Simulation summary

the elementary step SiI2OCH3* + * → SiIOCH3* + I* on NbSi2(10-12) with Si termination was studied in r2SCAN+rVV10//rev-vdW-DF2 (remark: not checked against measurements; the surface itself rearranges), where its reaction energy E_rxn, non-interacting separate adsorbates equals -0.47 eV.